Computed values

Calculations on HCO* → CO* + H* on the Si-terminated C54-TiSi<sub>2</sub>(111) surface with RPBE//rev-vdW-DF2 (remark: no saddle was found on the path) yield an E<sub>a</sub> along the proposed path (from the adsorbed reactant) of 0.51 eV.